First-principles data

Calculations on an O atom (bonded to 2 Ga and 1 Zn; 2.80 Å from the defect) at an O vacancy holding one H (charge -1; as H on metal; the missing O was bonded to 2 In and 2 Zn; nearest metals Zn at 1.7 Å, Zn at 1.9 Å, In at 2.7 Å, In at 2.7 Å and Ga at 3.2 Å) in a-InGaZnO4 (cooling rate 270 K/ps) with r2SCAN (remark: such values missed their lab check; a learned potential made the glass; metals trap two of the electrons, and in HSE06 such forms are almost never as stable as charge +1; includes a lasting rearrangement of the glass) yield a ¹⁷O C_Q of 4.73 MHz and a quadrupolar asymmetry of 0.19.

With LAK on r²SCAN geometries, we obtain for an O atom (bonded to 3 In and 1 Ga; 3.91 Å from the defect) at interstitial H (charge +1; as a hydroxyl; nearest metals In at 2.6 Å, In at 2.8 Å, In at 2.9 Å, In at 3.0 Å and Ga at 3.1 Å) in a-InGaZnO (In:Ga:Zn = 2:2:1) (remark: such values missed their lab check; a learned potential made the glass) a ¹⁷O C_Q of -1.80 MHz.